DFT results

According to DFT (PBEsol), a neutral Zr interstitial in monoclinic ZrO2 (P21/c) (24-atom cell, O-rich) (remark: doubtful: it includes the strain energy of another functional's geometry) has a formation energy E_f of 13.9 eV.

According to DFT (r2SCAN), In2Al8P5As5 (Cm) has an average bond length from As to its 4 closest atoms of 2.485 Å.

According to hybrid DFT (HSE06), ordered W0.5Mo0.5SeTe (P3m1) has a theoretical width of the largest electronic gap close to EF of 1.158 eV and a theoretical ε(lowest unoccupied) − ε(highest occupied) of 1.158 eV.

According to DFT (PBE), AuCuSnBi (P3m1) has a unit cell dimension a of 4.445 Å and a length of lattice vector c of 5.373 Å.